{"compound": "gaseous PtF6", "system": "name: platinum hexafluoride", "method": "ωB97X-D3(BJ)", "Hirshfeld charge of the platinum atom [e]": 1.05, "algebraically smallest Hirshfeld charge of an individual fluorine atom [e]": -0.19, "most positive fluorine Hirshfeld atomic charge [e]": -0.15, "Pt Hirshfeld spin population": 1.03, "minimum F atomic spin population (Hirshfeld)": 0.15, "highest Hirshfeld spin population among the fluorine atoms": 0.19}
{"compound": "gaseous PtS⁻", "system": "doublet, anion of: platinum monosulfide", "method": "ωB97X-D3(BJ)", "Hirshfeld charge of the platinum atom [e]": -0.44, "Hirshfeld charge of the sulfur atom [e]": -0.56, "Pt Hirshfeld spin population": 0.48, "S Hirshfeld spin population": 0.52}